Q: What does r2SCAN give for Pb substituting for Ga (Pb_{Ga}) in hexagonal GaN (remark: this charge state isn't settled)?
A: The Bader charge of the Pb atom (defect charge +1) is 1.62 e and the Bader charge of the Pb atom (defect charge -1) is 1.01 e.

Q: What does r2SCAN give for Pb substituting for Zr (Pb_{Zr}) in triclinic HfZrO₄ in P-1, No. 2 (chemically ordered alloy)?
A: The Bader charge of the Pb atom (defect charge 0) is 2.23 e and the Bader charge of the Pb atom (defect charge -2) is 1.42 e.

Task: estimate the r2SCAN result for Pb substituting for Zr (Pb_{Zr}) in baddeleyite (ZrO₂) (remark: this charge state isn't settled).
Answer: Bader charge of the Pb atom (defect charge +2) 2.22 e

Task: estimate the r2SCAN result for Pb substituting for La (Pb_{La}) in hexagonal La₂O₃ in P-3m1, No. 164.
Answer: Bader charge of the Pb atom (defect charge +1) 2.01 e and Bader charge of the Pb atom (defect charge -1) 1.29 e

Q: What does r2SCAN+rVV10 give for Pb substituting for W (Pb_{W}) in tungstenite (WS₂) in P6₃/mmc, No. 194 (remark: this charge state isn't settled)?
A: The Bader charge of the Pb atom (defect charge 0) is 1.18 e.

Task: estimate the r2SCAN+rVV10 result for Pb on Sn's site in alpha-SnO in P4/nmm.
Answer: Bader charge of the Pb atom (defect charge 0) 1.22 e

Q: What does r2SCAN+rVV10 give for a top Pb atom (originally bonded to 7 F) carrying 1 hfac (the surface has 1 F fewer) on β-PbF₂ (111) facet (surface unit cell of 1.35 nm²)?
A: The Bader charge of the Pb atom is 1.61 e, the total Bader charge of the ligands is -0.90 e, the outward displacement of the Pb atom is -0.06 Å, the length of the Pb atom's shortest bond to the surface is 2.41 Å and the number of the Pb atom's remaining bonds to the surface is 6.